First-principles data

Formula & System & Functional & Remark & Energy of the transition state relative to the gas-phase reactant [eV] \\
\hline
loss of one H atom from adsorbed CH$_{3}$CH(CH$_{3}$)OH to the Rh(111) surface, leaving CH$_{3}$CH(CH$_{3}$)O* and H*, at a fluorine precoverage of 9.9 atoms per nm² & slab area 1.01 × 10⁻¹⁴ cm² per cell & RPBE//rev-vdW-DF2 & any barrier to entering the layer is left out & 1.43 \\